First-principles data

With PET-OMAD-S (machine-learned potential), we obtain for Pd1 Sb1 Zr1 [Pnma] an E_f of -0.80 eV per atom.
Calculations on SiGeO4 [Cmmm] with PBEsol yield an atomic volume of 8.6 Å^3/atom.